N on O's site in amorphous Ga-Zn oxide (Ga:Zn = 1:2) (at an O site originally bonded to Ga at 1.92 Å, Zn at 1.96 Å, Zn at 1.99 Å, Zn at 2.09 Å) was studied in r²SCAN (remark: a learned potential made the glass; not checked against measurements, and a related check on crystals missed; one site in one model), where its reaction energy of filling the O vacancy (negative if favourable) (from ½N2, charge 0 when empty and -1 when filled, Fermi level at the conduction band minimum) equals 0.18 eV and its reaction energy of filling the O vacancy (negative if favourable) (from ½N2, charge +2 when empty and -1 when filled, Fermi level at the conduction band minimum) equals -0.10 eV. The reaction BH3(g) → BH2* + H* (dissociative adsorption) at the two atoms of one dimer (bare Ge and bare Ge) on clean Si0.5Ge0.5(001)-(2×1) strained to Si (−2.0%) (cell cross-section 2.36 nm² parallel to the surface) was studied in HSE06-D3(BJ)//r²SCAN+rVV10 (remark: r2SCAN+rVV10 missed its lab check on barriers; one random arrangement of the alloy), where its activation barrier (from the adsorbed state) equals 0.13 eV, its transition-state energy (relative to the separated reactants) equals -1.29 eV and its reverse barrier equals 0.10 eV. O at an interstitial site in amorphous In-Ga-Zn oxide (In:Ga:Zn = 4:2:3 at. ratio) (site relaxing to an O–O peroxide dimer in the 0 charge state, with neighbors Ga at 1.92 Å and Zn at 2.08 Å on one end, two Zn at 1.94 and 1.99 Å on the other) was studied in DD-PBE0 (remark: a learned potential made the glass; not checked against measurements, and a related check on crystals missed; a single hole may be bound too weakly; one site in one model), where its transition level below conduction band (0/-1) equals 0.78 eV, its transition level below conduction band (-1/-2) equals 1.57 eV, its transition level above valence band (0/-1) equals 2.32 eV and its transition level above valence band (-1/-2) equals 1.53 eV. bulk monoclinic (P21/c) Hf0.5Zr0.5O2 (ordered alloy, clamped to the polar phase's lattice in its (001) plane, twofold axis a along the polar phase's long axis) was studied in PBEsol on r²SCAN+rVV10 geometries (remark: not checked against measurements), where its theoretical band gap equals 3.82 eV. A Zn atom (bonded to 4 O; 2.41 Å from the defect) at an O vacancy holding two H (charge +2; as one H on metal and a hydroxyl; the missing O was bonded to 2 In and 1 Ga; nearest metals Ga at 1.7 Å, In at 2.1 Å, Zn at 3.2 Å, In at 3.3 Å and Zn at 3.4 Å) in In-Ga-Zn oxide (amorphous, 5:1:6 metal atomic ratio) was studied in r²SCAN (remark: not checked against measurements; a learned potential made the glass; without the cell's charged background, about 0.2 eV higher per unit of positive charge; with the core hole its sign may differ), where its initial-state Zn 1s binding-energy shift (relative to its element's mean in the defect-free film) equals 0.14 eV and its initial-state Zn 1s binding-energy shift (relative to the same atom without the defect) equals 0.02 eV. O interstitial in an amorphous Al2O3 stack between TiN(001) electrodes with 5.2 nm⁻² excess O (within the electrode, d = 3.2 Å from interface 1, 8.6×10¹³ cm^-2) was studied in LAK (remark: one site in one model), where its Bader charge of the O atom equals -1.17 e. An In atom (bonded to 5 O at 2.07 to 2.32 Å) in amorphous InGaZnO4 (cooled at 270 K/ps) (defect-free, quenched sample 6) was studied in LAK on r²SCAN geometries (remark: such values missed their lab check, which had only other elements; a learned potential made the glass), where its quadrupole coupling C_Q of ¹¹⁵In equals -279 MHz. Interstitial Si in Pt2Si in I4/mmm (in an open site, not as a dumbbell, lowest such form found) was studied in PBEsol + dilute-defect thermodynamics with r²SCAN vibrations (remark: not checked against measurements), where its log10 of the equilibrium concentration per lattice site at 400 °C (stoichiometric crystal) equals -18.4, its log10 of the equilibrium concentration per lattice site at 400 °C (0.2 at.% excess Pt) equals -26.2 and its log10 of the equilibrium concentration per lattice site at 400 °C (0.2 at.% excess Si) equals -7.0. Within r²SCAN+rVV10//PBE0-D3(BJ), the gas-phase reaction AlH(CH3)F → Al(CH2)F + H2 (remark: the same calculation in ωB97M-V missed its lab check on main-group barriers; the saddle lies below the separated products) is found to have an activation enthalpy at 298 K (one step) of 295.6 kJ/mol. Within transition-state theory on optB88-vdW//r²SCAN+rVV10, the reaction Hf(OiPr)4 → Hf(OiPr)3* + OiPr* (Hf(OiPr)4 = tetraisopropoxohafnium) at a full inhibitor layer of acetylacetone (enol) (bound by Hacac → C5H7O2* + ½ H2; 2.7 per nm²), less one molecule per cell, on clean Cu(111) (lateral cell area 1.48 nm², under 10 Pa of gas) (remark: not checked against measurements; from a constrained structure, not a true saddle; the inhibitors move aside, over an unknown barrier; with estimated vibrations) is found to have a Arrhenius activation energy of the reaction from the adsorbed state (250 °C) of 0.89 eV, a log10 of the rate constant of the reaction from the adsorbed state in s⁻¹ (250 °C) of 4.5 and a log10 of the forward rate per site in s⁻¹, ignoring the reverse reaction (250 °C) of -0.9. polar Pca2₁ ZrO2 with cation-site fractions of 6.25% In and 6.25% Nb (zero stress, one Zr28In2Nb2O64 special quasirandom structure (SQS)) was studied in r²SCAN (remark: not checked against measurements), where its theoretical band gap (counting any defect levels) equals 3.60 eV. RuCl on the Ru/Si-terminated CsCl-type RuSi(110) surface was studied in RPBE//rev-vdW-DF2 (remark: the same calculation in rev-vdW-DF2 missed its lab check), where its formation energy (against Ru(s), HCl(g) and H2(g)) equals 0.36 eV. A Ga atom (bonded to 5 O at 1.89 to 2.24 Å) in amorphous indium-gallium oxide (3:1 In:Ga) (quenched, defect-free, sample ID 2) was studied in LAK on r²SCAN geometries (remark: such values missed their lab check; a learned potential made the glass), where its quadrupole coupling C_Q of ⁷¹Ga equals -14.7 MHz. Within r²SCAN + Boltzmann transport, ordered Mg0.5Zn0.5Ag in Fm-3m, No. 225 (remark: this method missed its lab check) is found to have a phonon-limited resistivity at 295 K of 4.71 μΩ cm, a phonon-limited resistivity at 373 K of 6.01 μΩ cm and a phonon-limited resistivity at 673 K of 11.0 μΩ cm. Within RPBE ΔSCF on r²SCAN+rVV10 geometries, an O atom (bonded to C, and to Ti of the surface; O-C 1.23 Å, O-surface Ti 2.11 Å) of intact adsorbed Mo(CO)6 on pristine TiN(100) (adsorbate coverage of 0.86 per nm²) (remark: not checked against measurements) is found to have a core-level O 1s binding-energy shift (relative to O bonded to C in gaseous hexacarbonylmolybdenum, after adding the adsorbate-free surface's work function) of -5.24 eV. The point defect V(Al)^{0} in Ti2AlN in P63/mmc, No. 194 (with pure aluminum as the reservoir for the removed atom) was studied in r²SCAN+rVV10 on rescaled r²SCAN geometries (remark: not checked against measurements), where its formation energy equals 3.41 eV. Within harmonic transition-state theory on rev-vdW-DF2, the reaction NiCl* + H* → Ni* + HCl* on Ni/Si-terminated NiSi(111) (remark: this method missed its lab check on barriers) is found to have a log10 of the forward rate constant in s⁻¹ (200 °C, per site at unit coverages) of -8.6, a log10 of the forward rate constant in s⁻¹ (300 °C, per site at unit coverages) of -4.7, a log10 of the forward rate constant in s⁻¹ (400 °C, per site at unit coverages) of -2.0 and a log10 of the backward rate constant in s⁻¹ (300 °C, per site at unit coverages) of 9.0. Within HSE06-D3//r²SCAN+rVV10, Me2NNH2 adsorbed on α-cristobalite SiO2(101) with 4.9 single silanols per nm² (intact molecule, surface coverage 0.61 nm^-2) (remark: the same calculation in r2SCAN+rVV10 missed its lab check) is found to have an adsorption energy (negative if bound) of -1.00 eV. the gas-phase dissociative electron attachment e⁻ + Nb(NtBu)(OH) → Nb(NtBu) + OH⁻ was studied in r²SCAN-D4//ωB97X-D3(BJ) (remark: not checked against measurements; a ground state's spin is unsure), where its thermochemical threshold energy at 0 K equals 3.12 eV. an adlayer of atomic Mo on Si-terminated tetragonal MoSi2(112) (1.24 nm² cell) was studied in rev-vdW-DF2 (remark: not checked against measurements; the surface itself rearranges; lies above a mixture of thinner and denser layers in rev-vdW-DF2; may be far too high, as forms that rebuild the surface were set aside), where its mean formation energy per adsorbate (14.5 per nm², against Mo(s)) equals 0.64 eV. the first transition state in the aqueous cleavage of the Si-N bond of Si(NH2)3-N(CH3)2 (a cluster model of SiCN) by acid hydrolysis with H3O⁺ (3 further explicit waters, etchant at 1 mol/L, associative path; at this point: Si-O forms) was studied in ωB97M-V/SMD//B3LYP-D4, where its Si-N Wiberg bond order (bond to the leaving group) equals 0.51, its intrinsic atomic orbital charge on the central Si equals 1.72 e, its intrinsic atomic orbital charge on the leaving N equals -0.47 e and its Si-O Wiberg bond order (forming bond) equals 0.17. Within HSE06-D3(BJ)//r²SCAN+rVV10, the reaction aniline → NHPh* + H* (by N-H scission) on Cu2O(100) with 5.6 bridging OH per nm² (a model of copper's native oxide) (1.43 nm² cell) (remark: r2SCAN+rVV10 missed its lab check on barriers) is found to have an activation barrier (from the adsorbed state) of 0.85 eV and a transition-state energy (relative to the separated reactants) of -0.12 eV. the gas-phase reaction Al(C2H5)Br2 → AlBr2 + C2H5 was studied in optB88-vdW//PBE0-D3(BJ) (remark: not checked against measurements), where its reaction enthalpy at 298 K equals 294.7 kJ/mol. Within PBEsol ΔSCF on HSE06 geometries, the mean line of the regular C atoms inside the 4H-SiC in a stack of Al2O3 on 4H-SiC(0001) (remark: one small model of the interface) is found to have a core-level C 1s binding energy (from the valence band maximum of 4H-SiC, calibrated to one measured line) of 282.26 eV. Within r²SCAN+rVV10, a bilayer van der Waals heterostructure of PtSe2 on SnS2 in the antiparallel AbC BaC configuration (registry given bottom first, anions in caps, strained to a shared lattice constant a) (remark: not checked against measurements) is found to have a valence band maximum relative to the vacuum above (at 0.10 of the way from Γ to K) of -5.935 eV, a share of the valence band maximum on layer 1 from the bottom of 0.00 %, a share of the valence band maximum on layer 2 from the bottom of 100 %, a conduction band minimum relative to the vacuum above (at M) of -5.359 eV, a share of the conduction band minimum on layer 1 from the bottom of 98 % and a share of the conduction band minimum on layer 2 from the bottom of 2 %. the reaction Ru(C6H6)(chd)(g) + 24 N2O(g) → Ru(s) + 12 CO2(g) + 7 H2(g) + 24 N2(g) (chd: 1,3-cyclohexadiene) was studied in CCSD(T) with measured sublimation enthalpies, where its reaction enthalpy at 298 K equals -72.75 eV. the gas-phase reaction Al(N(CH3)2)2Br → Al(N(CH3)2)Br + N(CH3)2 was studied in optB88-vdW//PBE0-D3(BJ) (remark: not checked against measurements), where its reaction enthalpy at 298 K equals 349.9 kJ/mol. gaseous MgH(NMe2) (name: (dimethylamido)hydridomagnesium) was studied in binary-encounter-Bethe (BEB) theory on Hartree-Fock orbitals with an ωB97M-V threshold (remark: not checked against measurements), where its electron-impact ionization rate coefficient (Maxwellian electrons, kT = 2 eV) equals 7.2e-16 m³/s, its electron-impact ionization rate coefficient (Maxwellian electrons, kT = 3 eV) equals 4.1e-15 m³/s, its electron-impact ionization rate coefficient (Maxwellian electrons, kT = 5 eV) equals 2.1e-14 m³/s and its electron-impact ionization rate coefficient (Maxwellian electrons, kT = 10 eV) equals 9.2e-14 m³/s. Within LDA, Ge-doped zinc-blende GaN (18.8% of cation sites) with 6.25% compensating cation vacancies (zero stress, one Ga36Ge9N48 special quasirandom structure (SQS)) (remark: the same calculation in HSE06 missed its lab check) is found to have a theoretical band gap (counting any defect levels) of 0.91 eV. One HCl molecule in a-SiC:H with 42 at.% H (modeled as Si40C44H60) (deepest energy well in a single cell, centered 2.25 Å from the closest atom of the undisturbed matrix, with a closest contact of 1.79 Å between H and C) was studied in r²SCAN+rVV10 (remark: not checked against measurements; the glass is a bond-switching model; for the intact gas, which may also react with the glass), where its solution energy (from the free gas, negative if bound) equals -0.20 eV and its zero-point correction to the solution energy equals 0.05 eV. the aqueous conversion of [Cd(NH2OH)(H2O)5]²⁺ (octahedral, singlet, ligand bound by 1 amine N, protonated at O on N) to [Cd(NH2OH)(H2O)4]²⁺ (trigonal bipyramidal, singlet, ligand bound by 1 amine N, protonated at O on N) (balanced by liquid water; ligand, in any protonation state: hydroxylamine) was studied in LC-ωPBE-D3(BJ)/SMD//B3LYP-D4 with no outer waters (remark: not checked against measurements), where its standard Gibbs energy change at 25 °C equals 7.5 kJ/mol. Within scalar-relativistic MP2, the Ta–Tl pair (neutral atoms, isolated) (lowest-energy state found, with respect to the isolated atoms) (remark: not checked against measurements; lacks spin-orbit coupling, which matters here) is found to have an interaction energy (1.2 Å apart) of 136.4 eV, an interaction energy (1.3 Å apart) of 89.74 eV, an interaction energy (1.4 Å apart) of 59.52 eV, an interaction energy (1.5 Å apart) of 39.61 eV, an interaction energy (1.6 Å apart) of 26.41 eV and an interaction energy (1.8 Å apart) of 10.69 eV.